Calculated properties

Within GGA-PBE, the (0001) surface of ScInO3 (R-3) (4.8 Å film) is found to have an electron affinity χ of 3.3 eV.

a ZrTiSi4(010) slab (Amm2, orthorhombic) (5.4 Å thick) was studied in GGA-PBE, where its electron work function equals 4.4 eV.

Within GGA-PBE, TiNbCo6 (P4/mmm, tetragonal) is found to have a total magnetic moment per atom of 0.5 Bohr magnetons per atom.

Within GGA-PBE, the (100) surface of MnP-type PdGe (Pnma) (8.8 Å film) is found to have a surface energy per unit area of 1.2 J/m^2.